[the study of a defect (r2SCAN+rVV10, against HSE06's band edges)] dimorphite (tetraarsenic trisulfide), P_S defect: ΔE_f of the defect at midgap under optimal growth conditions for its formation = 1.15 eV